Computed values

When alpha-Pt2Si (strained +5.4% in shear between [110] and [001]) is calculated with DFT (r2SCAN), the calculated band gap is 0.00 eV.
We ran HSEsol on CoPS4 (C2/m, monoclinic) and found that its calculated band gap is 1.30 eV.
We ran hybrid DFT (HSE06) on CaBa2S3 (Immm, orthorhombic) (in the unit cell of Ba2SrS3) and found that its calculated band gap is 3.17 eV.
When BaSrTa2O6 (P4/mmm) (+2.4% shear strain between [001] and [110]) is calculated with vdW-DF2, the calculated band gap is 0.00 eV.
When Rh4ZrMg3 (R-3m, rhombohedral) is calculated with hybrid DFT (HSE06), the calculated band gap is 0.00 eV.
We ran TM on Hf2TiSiO8 (I-4m2) (at 3 GPa) and found that its calculated band gap is 3.88 eV.
When NbFeO4 (Cmmm, orthorhombic) is calculated with DFT (PBEsol) (remark: not the ground state), the calculated band gap is 0.00 eV. As measured, NbFeO4 (phase not stated) has an optical gap of 2.05 eV (indirect, photoelectrolysis quantum efficiency).
When CaSrTe2 (R-3m, rhombohedral) is calculated with DD-PBE0, the calculated band gap is 2.50 eV.
We ran r2SCAN+SOC on BaSi6N8O (Imm2, orthorhombic) (under an applied pressure of 9 GPa) and found that its calculated band gap is 4.89 eV.
When TlAlSc2 (Fm-3m, cubic) is calculated with hybrid DFT (HSE06), the calculated band gap is 0.00 eV.
We ran PBEsol+DMFT on IrNiRu2Sr2As4 (C222, orthorhombic) ((010) plane strained biaxially by -2.4%) and found that its calculated band gap is 0.00 eV.
When NbZrCN (R3m) is calculated with OFR2, the calculated band gap is 0.00 eV.